* Sb(NMe2)3 adsorbed on bare Cu(111), undissociated, 1.14 molecules/nm²: rev-vdW-DF2 minimum Sb-Cu distance between adsorbate Sb and surface Cu 2.60 Å